First-principles data

compound, symmetry, system, method, remark, highest-frequency Γ mode without LO–TO splitting [cm⁻¹]
tetragonal B4C4CaZr, P4/m, -, MACE-MPA-0 (machine-learned potential), without LO-TO splitting, 1340
LaH3, Fm-3m, -0.5% uniaxial strain along [110], MACE-MPA-0 (machine-learned potential), without LO-TO splitting, 960